DFT results

Q: What does r²SCAN+rVV10 give for AuBr7Fr2 (space group I4/mmm, #139)?
A: The energy separation ΔE to the next valence band is 0.00 eV.

Task: estimate the r2SCAN meta-GGA result for lutetium calcium oxyborate (Ca4LuO(BO3)3) (space group Cm, #8).
Answer: energy separation ΔE to the next valence band 0.09 eV

Task: estimate the r²SCAN+rVV10 result for C5H5NS (space group P21/c).
Answer: energy separation ΔE to the next valence band 0.00 eV

Task: estimate the r²SCAN+rVV10 result for AuK3P2Rb2 (space group P6_3/mmc, #194).
Answer: energy separation ΔE to the next valence band 0.00 eV